Formula & Symmetry & System & Theory & Remark & Result \\
\hline
Pd3Te2 & Cmcm & (100) slab, d_slab = 5.8 Å & DFT-r2SCAN & - & electron work function 4.64 eV \\
CoSnF6 & R-3 & Fe-on-Co substitution, site fraction 1/4 & DFT-HSE06 & doubtful & calculated max. energy gap near E_F 2.126 eV \\
Sr6PtNi & P-31c & Pd-on-Pt substitution, site fraction 1/4 & DFT-HSE06 & - & substitution energy 0.60 eV \\
CdZrF6 & Fm-3m & neutral Zr vacancy, 32-atom cell & DFT-r2SCAN & - & cell spin magnetic moment 4 μ_B; largest atomic spin magnetic moment 0.473 μ_B \\
Al4Hf2ZrC6 & R3m & Pb-on-Al substitution (site 3 of 4), site fraction 1/16 & DFT-r2SCAN & - & near-Fermi-level density of states (DOS, window half-width ≈ 0.4 eV) 0.109 states/eV per atom \\
BeY3CrS7 & P6_3 & neutral Cu interstitial, 24-atom supercell, elemental reference states & rVV10 & not the ground state; doubtful: it includes the strain energy of another functional's geometry & formation energy E_f 0.92 eV \\
InAl4PSb4 & I-4 & - & DFT-r2SCAN & - & lattice parameter a 9.631 Å; unit-cell parameter c 6.102 Å; D_calc 4.347 g/cm3; mean distance to the closest neighbouring atom 2.554 Å; minimum atomic pair distance r_min 2.415 Å \\
TiSTe & R-3m & sheet, 3 layers & r2SCAN+rVV10 & - & near-Fermi-level density of states (DOS, window half-width ≈ 0.2 eV) 0.399 states/eV per atom \\
Au6Ag5In & Immm & (001) surface, 6.1 Å film & DFT-PBEsol & - & E_surf 1.20 J/m2 \\
Ni2GaGe2 & Pmmn & - & DFT-PBEsol & - & bulk modulus B_0 132 GPa \\
Ca2Pd3Sb2 & C2/m & - & DFT-PBEsol & - & V/N 21.1 Å3/atom \\
Co3Si & Pmmn & - & PET-OMat-S (machine-learned potential) & - & formation energy -0.28 eV atom⁻¹ \\
WO3 & P-421m & Co substituting for W, 1 in 8 & r2SCAN+rVV10 & - & cell spin magnetic moment 3 μ_B; largest atomic spin magnetic moment 0.913 μ_B \\
La2CrAl3 & P6_3/mmc & Mo-on-Cr substitution, site fraction 1/6 & SevenNet-l3i5 (machine-learned potential) & - & substitution energy -0.17 eV \\
ZrNbSb & I4/mmm & (001) surface, 14.9 Å film & DFT-r2SCAN & - & mean distance to the closest neighbouring atom 2.918 Å; slab thickness d between the centres of the outermost atoms 12.00 Å; minimum atomic pair distance r_min 2.911 Å \\
Ba2PdTe & Imma & - & DFT-PBEsol & - & directionally averaged hole effective mass (harmonic mean) 0.351 m_e \\